formula & case & functional & remark & activation energy from the adsorbed reactant [eV] \\
\hline
reaction Ru(acac)2(CO)2* → Ru(CH3C(O)CHC(CH2)O)(acac)(CO)2* + H* on Ru(0001) precovered with 1.3 acac per nm² & 1.59 nm² cell, acac: acetylacetonate & RPBE//rev-vdW-DF2 & the barrier may be too high, as the path starts above the reactants' lowest state; the reactant is unbound in this method, so this means little & 0.19 \\
decomposition of adsorbed CH$_2$C to adsorbed CH$_2$ and adsorbed atomic carbon on the Mo(321) surface & - & r2SCAN+rVV10//rev-vdW-DF2 & the same calculation in rev-vdW-DF2 missed its lab check & 1.20 \\
the reaction PF* → F* + P* on Al/Ir-terminated IrAl(110) & - & rev-vdW-DF2 & this method missed its lab check; an adsorbate has partly split; the saddle has no imaginary mode on a rigid slab; the saddle is mainly another motion than the bond's breaking & 0.19 \\
elementary step CH$_3$N(C)CHCN(CH$_2$)CH$_3$* + * → CH$_3$N(C)CHCN(CH)CH$_3$* + H* on Co(0001) & - & r2SCAN+rVV10//rev-vdW-DF2 & the same calculation in rev-vdW-DF2 missed its lab check; its magnetic state may differ from rev-vdW-DF2's & 0.56 \\